Computed values

AlSb (F-43m, cubic), knocked-on antimony atom, PKA bonded to 4 Al, 144-atom supercell, T = 0 K, recoil about 3° off [-1-1-1] and 3° from the direction to a bonded neighbor, impact parameter 0.1 Å with the Al atom 2.7 Å ahead, single trajectory at a PKA energy of 10.9 eV by r2SCAN molecular dynamics => time to peak potential energy 175.1 fs, distance between the recoiling atom and its original site at the time of maximum PE 1.91 Å, closest approach between any two aluminum atoms in the cell 2.68 Å, d_min(Al–Sb) reached in the cell 2.10 Å, closest approach between any two antimony atoms in the cell 2.99 Å
WS2, knocked-on tungsten atom, 2H polytype, coordinated by 6 S, 150-atom supercell, T = 0 K, r2SCAN+rVV10 lattice parameters, recoil direction about 3° from [-1010] and 38° from the direction to a bonded neighbor, impact parameter 1.5 Å with the S atom 1.9 Å ahead, single trajectory at a recoil energy of 32.6 eV by r2SCAN molecular dynamics (remark: may be off, as a trajectory didn't conserve energy well) => time to peak potential energy 173.3 fs, distance between the recoiling atom and its original site at the time of maximum PE 2.77 Å, closest approach between any two sulfur atoms in the cell 1.87 Å, d_min(S–W) reached in the cell 1.76 Å, closest approach between any two tungsten atoms in the cell 2.03 Å
BN (F-43m, cubic), knocked-on boron atom, E_PKA = 35.7 eV, one run, T = 0 K, 184 atoms, CN = 4 (N), initial velocity ≈3° off [100] and 53° off the PKA→bonded neighbor vector, impact parameter b = 0.2 Å to B 3.6 Å ahead by r2SCAN molecular dynamics => time to peak potential energy 40.3 fs, distance between the recoiling atom and its original site at the time of maximum PE 3.14 Å, closest approach between any two boron atoms in the cell 1.19 Å, d_min(B–N) reached in the cell 1.21 Å, closest approach between any two nitrogen atoms in the cell 2.24 Å